Computed values

Q: What does B3LYP-D4/C-PCM give for intermediate IM2 in the Ge-Si bond-breaking reaction of HF2⁻(aq) with the SiGe model cluster Ge(SiH3)(OH)2-SiH3 (6 further explicit waters, etchant at 1 mol/L, associative path; at this point: with the bond broken and a new group on the center)?
A: The distance between the central Ge and the leaving Si is 4.408 angstrom, the length of the new Ge-F bond is 1.795 angstrom and the ∠(new ligand–central atom–leaving group) is 130 degrees.